loss of one O atom from adsorbed MoOCl to the Mo(110) surface, leaving MoCl* and O*, at an oxygen precoverage of 10.7 atoms per nm², surface cell area 1.12 nm²
functional: rev-vdW-DF2
remark: the layer has a lower arrangement that the search missed; the barrier may be too high, as the path starts above the reactants' lowest state; the saddle has no imaginary mode on a rigid slab; the layer rearranges into a higher form than its reference, and a lower one may exist
Mo-O bond length in the transition state (breaking bond): 2.57 angstrom
net charge on the adsorbate at the saddle point (Bader partitioning): -0.97 e
ZPVE correction to the forward barrier height: -0.03 eV